DFT results

formula & symmetry & functional & magnetic moment [μB/atom] \\
\hline
KIBr4 & I4/mcm, no. 140 & r2SCAN+rVV10 & 0.0 \\
YCd3 intermetallic & Pm-3m, no. 221 & PBE & 0.0 \\